First-principles data

Crystal & Case & Theory & Remark & Formation energy of substitutional B at the Ti site relative to BH$_3$(g) − 3/2 H$_2$(g) and Ti(s) [eV] & Segregation energy ΔE$_{seg}$ referenced to a like site 5.1 Å beneath the surface (negative values favour this site) [eV] \\
\hline
substitutional B at the Ti site 3.1 Å below the Si/Ti-terminated TiSi(210) surface & lattice parameters b < c < a, B relaxed off-site & r²SCAN+rVV10 on rescaled rev-vdW-DF2 geometries & the same calculation in rev-vdW-DF2 missed its lab check on pure metals; metastable, as the impurity lies lower away from the site & 3.80 & 0.72 \\